Calculated properties

| Crystal | Symmetry | Functional | Mean distance from the Ti site to its 6 nearest neighbours [Å] |
|---|---|---|---|
| Ba2O6RuTi | No. 12 | PBE | 2.035 |